Compound & Space group & Case & Method & Result & observed \\
\hline
Cu2O3 & Fdd2 & - & r²SCAN & magnetic moment per atom 0.00 μB per atom & - \\
NbScSe4 & P2/m, monoclinic & - & r²SCAN & average volume per atom 24.7 Å³/atom & - \\
Pb2BaI6 & P-62m, hexagonal & - & vdW-DF-cx & theoretical density 6.52 g/cc & - \\
β-FeNaO2 & - & transition: Néel & r2SCAN+U fit to orders, Monte Carlo & T_N from exchange constants fitted to spin-configuration energies 711 K & Néel temperature 723 K (β, weak ferromagnetism sets in at same temperature) \\
CaBaF4 & Pnma, orthorhombic & - & r²SCAN & theoretical density 4.74 g/cc; energy above the convex hull of competing phases 76 meV per atom; cohesion energy 5.41 eV/atom & - \\
YLiSe2 & P6_3mc, hexagonal & - & r2SCAN+rVV10 & average volume per atom 25.0 Å³/atom & - \\
Al3Co2La & Cmcm, orthorhombic & - & r²SCAN & magnetic moment per atom 0.00 μB per atom & - \\
Pb2O3 & R-3, rhombohedral & - & an optimally tuned hybrid (PBE-based) & tuned short-range Fock exchange fraction α 17.5 %; second central moment of the Wannier function used in the tuning procedure 1.10 Å² & - \\